{"compound": "fourth transition state in the aqueous cleavage of the Si-N bond of Si(NH2)(OH)2-N(SiH3)2 (a cluster model of silicon nitride) by OH⁻ with N(CH3)4⁺", "system": "3 further explicit waters, etchant at 1 mol/L, its parts already together, associative path; at this point: Si-N breaks and H transfer", "method": "ωB97M-V/SMD//B3LYP-D4", "Si-N Wiberg bond order (bond to the leaving group)": 0.18, "intrinsic atomic orbital charge on the central Si [e]": 1.82, "intrinsic atomic orbital charge on the leaving N [e]": -1.37}
{"compound": "SiH2Cl2 on GaN(0001) with one in four top Ga atoms left bare and the other three H-capped", "system": "coverage 0.95 per nm², reacted: split into SiH2Cl (on Ga and H) and Cl (on Ga), 1 Si-Cl bond opened", "method": "HSE06-D3//r2SCAN+rVV10", "remark": "not checked against measurements; the slab has an unscreened polarization field; other products may be lower", "reactive adsorption energy from the gas (negative if exothermic) [eV]": -1.39}